First-principles data

compound & case & theory & remark & Ta-Ta bond length (min) [angstrom] & maximum bond distance r$_{max}$(Ta–Ta) [angstrom] & Ta–Cl bond length to the adsorbate [angstrom] \\
\hline
bare Ta(110) slab & surface Ta atom (bonded to 10 Ta, and to Cl of the adsorbate; level with the adsorbate-free surface's top heavy atom; one of 3 alike) beside reacted SiMe3Cl (split into C3H9Si (on Ta) and Cl (on Ta)), adsorbed at an areal density of 0.81/nm² & r2SCAN+rVV10 & other products may be lower & 2.79 & 3.30 & 2.67 \\